{"compound": "amorphous SiOCN (hydrogen content 11 at.%, cell composition Si₄₀O₄₀N₁₈C₁₀H₁₄)", "system": "one N2 molecule, lowest-energy interstitial site of one cell, centre 2.97 Å from the nearest pristine host atom, shortest contact with the host N···H 2.47 Å, static configuration", "method": "r2SCAN+rVV10", "remark": "the glass is a bond-switching model; for the intact gas, which may also react with the glass", "molecular Bader charge [e]": -0.01, "bond distance within the molecule [Å]": 1.113, "maximum atomic displacement of the glass [Å]": 0.05, "strain energy E_strain of the host glass [eV]": 0.00}
{"compound": "a-SiC:H with 42 at.% H (modeled as Si₄₀C₄₄H₆₀)", "system": "one H2 molecule, one cell's bottleneck site, center-to-nearest-atom distance 1.23 Å in the unperturbed glass, closest contact pair H/H at 1.76 Å, evaluated at the saddle point", "method": "r2SCAN+rVV10", "remark": "the glass is a bond-switching model", "molecular Bader charge [e]": -0.02, "bond distance within the molecule [Å]": 0.743, "maximum atomic displacement of the glass [Å]": 1.10, "strain energy E_strain of the host glass [eV]": 0.13}
{"compound": "normal-density amorphous SiO₂ generated by bond switching", "system": "one H2 molecule, at the TS, bottleneck of one cell, d(center–nearest atom) = 2.53 Å in the unperturbed host, guest–host d_min = 2.58 Å for H···O", "method": "r2SCAN+rVV10", "remark": "the glass is a bond-switching model", "molecular Bader charge [e]": 0.01, "bond distance within the molecule [Å]": 0.742, "maximum atomic displacement of the glass [Å]": 0.08, "strain energy E_strain of the host glass [eV]": 0.02}
{"compound": "amorphous SiOₓ with x = 1.75 (modelled as Si40O70)", "system": "one H2O molecule, at one cell's bottleneck, in a ring of 11 Si and 9 O atoms, centred 2.03 Å from the nearest atom of the undisturbed glass, closest contact H to O 1.68 Å, at the transition state", "method": "r2SCAN+rVV10", "remark": "the glass is a bond-switching model", "molecular Bader charge [e]": -0.02, "greatest distance between bonded atoms of the molecule [Å]": 0.967, "maximum atomic displacement of the glass [Å]": 0.61, "strain energy E_strain of the host glass [eV]": 0.54}
{"compound": "organosilicate glass (SiCOH) with CH3/Si = 2/3 (Si₂₇C₁₈O₄₅H₅₄ model)", "system": "one CO molecule, at the TS, bottleneck of one cell, d(center–nearest atom) = 1.86 Å in the unperturbed host, guest–host d_min = 2.24 Å for O···H", "method": "r2SCAN+rVV10", "remark": "the glass is a bond-switching model", "molecular Bader charge [e]": -0.02, "bond distance within the molecule [Å]": 1.136, "maximum atomic displacement of the glass [Å]": 0.59, "strain energy E_strain of the host glass [eV]": 0.32}
{"compound": "amorphous SiCN:H dielectric whose H atomic fraction is 21% (represented by Si₄₆N₃₂C₂₆H₂₈)", "system": "one NO molecule, lowest-energy interstitial site of one cell, centre 2.16 Å from the nearest pristine host atom, shortest contact with the host O···H 2.21 Å, static configuration", "method": "r2SCAN+rVV10", "remark": "the glass is a bond-switching model; the search can miss sites where the gas takes an electron or reacts; for the intact gas, which may also react with the glass", "molecular Bader charge [e]": -0.14, "molecular spin moment ratio μ_mol/μ_free": 0.97, "bond distance within the molecule [Å]": 1.174, "maximum atomic displacement of the glass [Å]": 0.17, "strain energy E_strain of the host glass [eV]": 0.03}
{"compound": "phosphosilicate glass with one P to eight Si (modelled as Si32P4O74)", "system": "one CO molecule, at one cell's lowest site, centred 2.93 Å from the nearest atom of the undisturbed glass, closest contact C to O 2.82 Å, at rest", "method": "r2SCAN+rVV10", "remark": "the glass is a bond-switching model", "molecular Bader charge [e]": -0.01, "bond distance within the molecule [Å]": 1.136, "maximum atomic displacement of the glass [Å]": 0.40, "strain energy E_strain of the host glass [eV]": 0.03}
{"compound": "amorphous hydrogenated silicon with 10 at.% hydrogen content (simulated as H₁₂Si₁₀₈)", "system": "one triplet O2 molecule, at the TS, bottleneck of one cell, d(center–nearest atom) = 1.32 Å in the unperturbed host, guest–host d_min = 2.11 Å for O···H", "method": "r2SCAN+rVV10", "remark": "a learned potential made the glass; the search can miss sites where the gas takes an electron or reacts; for the intact gas, which may also react with the glass; the gas reacts beyond the saddle; another electronic state may be lower", "molecular Bader charge [e]": -0.27, "molecular spin moment ratio μ_mol/μ_free": 0.85, "bond distance within the molecule [Å]": 1.250, "maximum atomic displacement of the glass [Å]": 0.83, "strain energy E_strain of the host glass [eV]": 0.66}
{"compound": "borosilicate glass with an atomic ratio B:Si = 4:15 (modeled as Si₃₀B₈O₇₂)", "system": "one H2 molecule, lowest-energy interstitial site of one cell, centre 2.95 Å from the nearest pristine host atom, shortest contact with the host H···O 2.78 Å, static configuration", "method": "r2SCAN+rVV10", "remark": "the glass is a bond-switching model", "molecular Bader charge [e]": 0.00, "bond distance within the molecule [Å]": 0.746, "maximum atomic displacement of the glass [Å]": 0.11, "strain energy E_strain of the host glass [eV]": -0.01}
{"compound": "amorphous Si3N4", "system": "one N2 molecule, at one cell's lowest site, centred 2.63 Å from the nearest atom of the undisturbed glass, closest contact N to N 2.55 Å, at rest", "method": "r2SCAN+rVV10", "remark": "a learned potential made the glass; for the intact gas, which may also react with the glass", "molecular Bader charge [e]": -0.14, "bond distance within the molecule [Å]": 1.111, "maximum atomic displacement of the glass [Å]": 0.18, "strain energy E_strain of the host glass [eV]": 0.17}
{"compound": "glassy Si₄O₅N₂", "system": "one NH3 molecule, lowest-energy interstitial site of one cell, centre 2.17 Å from the nearest pristine host atom, shortest contact with the host N···Si 1.98 Å, static configuration", "method": "r2SCAN+rVV10", "remark": "a learned potential made the glass", "molecular Bader charge [e]": 0.05, "greatest distance between bonded atoms of the molecule [Å]": 1.028, "maximum atomic displacement of the glass [Å]": 0.32, "strain energy E_strain of the host glass [eV]": 1.23}
{"compound": "amorphous silicon oxycarbide with 9% C and no H (modelled as Si42C10O64)", "system": "one H2O molecule, at one cell's bottleneck, centred 2.4 Å from the nearest atom of the undisturbed glass, closest contact H to O 1.98 Å, at the transition state", "method": "r2SCAN+rVV10", "remark": "the glass is a bond-switching model; for the intact gas, which may also react with the glass; the gas only turns or shifts at the saddle; the top is approximate, as no saddle converged", "molecular Bader charge [e]": -0.01, "greatest distance between bonded atoms of the molecule [Å]": 0.965, "maximum atomic displacement of the glass [Å]": 0.21, "strain energy E_strain of the host glass [eV]": 0.10}
{"compound": "amorphous fluorinated silicon oxide (SiOF) with 7 at.% fluorine (simulation cell Si₃₆F₈O₆₈)", "system": "one H2O molecule, TS geometry at one supercell's bottleneck, ringed by 11 Si and 11 O atoms and centred 1.96 Å from the nearest atom of the empty host, with a closest H–O contact of 2.30 Å", "method": "r2SCAN+rVV10", "remark": "the glass is a bond-switching model", "molecular Bader charge [e]": 0.01, "greatest distance between bonded atoms of the molecule [Å]": 0.968, "maximum atomic displacement of the glass [Å]": 0.74, "strain energy E_strain of the host glass [eV]": 0.33}
{"compound": "amorphous organosilicate dielectric (SiCOH) averaging 0.33 methyl groups per silicon atom (simulated as Si₃₀C₁₀O₅₅H₃₀)", "system": "one CO2 molecule, at the TS, bottleneck of one cell, d(center–nearest atom) = 1.24 Å in the unperturbed host, guest–host d_min = 2.37 Å for C···H", "method": "r2SCAN+rVV10", "remark": "the glass is a bond-switching model; one of the path's saddles is unconfirmed, so the barrier may be too low", "molecular Bader charge [e]": -0.04, "greatest distance between bonded atoms of the molecule [Å]": 1.170, "maximum atomic displacement of the glass [Å]": 1.45, "strain energy E_strain of the host glass [eV]": 0.35}
{"compound": "glassy TiO₂", "system": "one H2O molecule, lowest-energy interstitial site of one cell, centre 2.39 Å from the nearest pristine host atom, shortest contact with the host H···O 1.56 Å, static configuration", "method": "r2SCAN+rVV10", "remark": "a learned potential made the glass; for the intact gas, which may also react with the glass", "molecular Bader charge [e]": 0.00, "greatest distance between bonded atoms of the molecule [Å]": 1.001, "maximum atomic displacement of the glass [Å]": 0.23, "strain energy E_strain of the host glass [eV]": 0.54}
{"compound": "hydrogenated amorphous silicon nitride (SiN:H) with 20% H (modelled as Si44N62H26)", "system": "one N2 molecule, at one cell's lowest site, centred 2.23 Å from the nearest atom of the undisturbed glass, closest contact N to H 2.23 Å, at rest", "method": "r2SCAN+rVV10", "remark": "the glass is a bond-switching model; for the intact gas, which may also react with the glass", "molecular Bader charge [e]": -0.05, "bond distance within the molecule [Å]": 1.113, "maximum atomic displacement of the glass [Å]": 0.27, "strain energy E_strain of the host glass [eV]": 0.09}